Calculated properties

Ga8AsP3Sb4 (C2) by PET-OMAD-S (machine-learned potential) (remark: without LO-TO splitting) → highest phonon wavenumber at q = 0 (without LO–TO splitting) 344 1/cm
TaNb2Ni2Al7 (Cm) by PET-OMat-S (machine-learned potential) (remark: without LO-TO splitting) → highest phonon wavenumber at q = 0 (without LO–TO splitting) 391 1/cm
YGaN2 (R-3m) by SevenNet-0 (machine-learned potential) (remark: without LO-TO splitting) → highest phonon wavenumber at q = 0 (without LO–TO splitting) 552 1/cm
Rb5CuBiAs (R3m) by SevenNet-l3i5 (machine-learned potential) (remark: without LO-TO splitting) → highest phonon wavenumber at q = 0 (without LO–TO splitting) 184 1/cm
WCu8 (I4/mmm) by PET-OMat-S (machine-learned potential) (remark: without LO-TO splitting) → highest phonon wavenumber at q = 0 (without LO–TO splitting) 259 1/cm
K2NaGeOF5 (I4mm) by SevenNet-l3i5 (machine-learned potential) (remark: without LO-TO splitting) → highest phonon wavenumber at q = 0 (without LO–TO splitting) 806 1/cm
KCd2BO3F2 (R32) by PBEsol (remark: without LO-TO splitting) → highest phonon wavenumber at q = 0 (without LO–TO splitting) 1245 1/cm
Pb3SnZnTe5 (R3m) by MACE-MPA-0 (machine-learned potential) (remark: without LO-TO splitting) → highest phonon wavenumber at q = 0 (without LO–TO splitting) 138 1/cm
CdIn2GeSb4 (I-42m) by MACE-MPA-0 (machine-learned potential) (remark: without LO-TO splitting) → highest phonon wavenumber at q = 0 (without LO–TO splitting) 193 1/cm
CH3N3O2Se (P-1) by r²SCAN+D3(BJ)-ATM (remark: without LO-TO splitting) → highest phonon wavenumber at q = 0 (without LO–TO splitting) 3183 1/cm
Ba3La6CoRu2 (P-31m) by MACE-MPA-0 (machine-learned potential) (remark: without LO-TO splitting) → highest phonon wavenumber at q = 0 (without LO–TO splitting) 125 1/cm
NaReO4 (I41/amd) by PBEsol (remark: without LO-TO splitting) → highest phonon wavenumber at q = 0 (without LO–TO splitting) 993 1/cm